DFT results

Formula	Space group	Theory	Result
NiCu2Ru	P4/mmm	PBE	direction-averaged ρλ 7.233 10⁻¹⁶ Ω m²; resistivity–mean free path product in the basal plane 6.717 10⁻¹⁶ Ω m²; c-axis resistivity–mean free path product 8.545 10⁻¹⁶ Ω m²
Zr2CN	P4/mmm	PBE	direction-averaged ρλ 11.52 10⁻¹⁶ Ω m²; resistivity–mean free path product in the basal plane 11.91 10⁻¹⁶ Ω m²; c-axis resistivity–mean free path product 10.80 10⁻¹⁶ Ω m²; isotropic Poisson ratio (VRH) 0.207; longitudinal wave velocity of the polycrystalline aggregate 8.257 km s⁻¹; shear sound speed (polycrystalline) 5.021 km s⁻¹